Calculated properties

lanthanum yttrium oxide(10-11) surface in R-3, #148 (9.8 Å thick) was studied in PBEsol, where its computed band gap equals 3.0 eV.
Al3NiRu4Ge2 in C2/m, #12 was studied in HSE12, where its computed band gap equals 0.0 eV.
Within optB88-vdW, Bi6Y5La in C2/m, #12 is found to have a computed band gap of 0.0 eV.
Within r2SCAN, HfAg2BaSe4(001) surface in I222, #23 (12.8 Å thick) is found to have a computed band gap of 1.6 eV.
Within PBEsol, ZnY3N(100) surface in Cmcm, #63 (7.0 Å thick) is found to have a computed band gap of 0.0 eV.
Within HSE06, Zn6Ag3Au2 in C2/m, #12 is found to have a computed band gap of 0.0 eV.
Within HSE06, CoCu5Al in I4mm is found to have a computed band gap of 0.0 eV.
An ultrathin sheet of scandium(III) selenide in P-3m1, #164 (2 layers thick) was studied in HSE06+D3, where its computed band gap equals 2.3 eV. In experiments on bulk Sc2Se3 (Fddd), the band gap is 2.13 eV.
AlAg7(100) surface in I4/mmm, #139 (10.1 Å thick) was studied in HSEsol, where its computed band gap equals 0.0 eV.
SnAg6Mg8(11-20) surface in R-3, #148 (8.0 Å thick) was studied in PBEsol, where its computed band gap equals 0.0 eV.
Within HISS, Zr3ZnIn2 in P4/mmm is found to have a computed band gap of 0.0 eV.
Within HSE06, an ultrathin sheet of BiSb2GaTe6 in P1, #1 (1 ML) is found to have a computed band gap of 1.1 eV.
Within HSE06, LaBa2O3 in C2/m, #12 is found to have a computed band gap of 0.0 eV.
The (010) surface of Pt3Si in C2/m (7.8 Å film) was studied in r2SCAN+SOC, where its computed band gap equals 0.0 eV.
InRhU in P-62m, #189 was studied in HISS, where its computed band gap equals 0.0 eV.
Sc2SiSe(11-20) surface in R-3m, #166 (5.7 Å thick) was studied in r2SCAN, where its computed band gap equals 0.0 eV.
Within r2SCAN+D4, Cu2Ba2O3(100) surface in C2/m, #12 (19.4 Å thick) is found to have a computed band gap of 2.1 eV.
Within SG4, Cu3Pd2Y2(100) surface in C2/m, #12 (13.3 Å thick) is found to have a computed band gap of 0.0 eV.
The (010) surface of Pt4Pd3 in Immm (9.8 Å film) was studied in HSE06, where its computed band gap equals 0.0 eV.
Within PBEsol+DMFT, Zn2Ni3Mn(10-10) surface in P-3m1, #164 (3.5 Å thick) is found to have a computed band gap of 0.0 eV.
Within r2SCAN-L, GaCd2LiSeS3 in Cm, #8 is found to have a computed band gap of 2.0 eV.
Cs2H2SSe in P-1, #2 was studied in HSE06, where its computed band gap equals 3.9 eV.
Within r2SCAN, AuRuNb(100) surface in Cmcm, #63 (4.6 Å thick) is found to have a computed band gap of 0.0 eV.
Nb2Ti3(001) surface in I4/mmm, #139 (7.3 Å thick) was studied in r2SCAN, where its computed band gap equals 0.0 eV.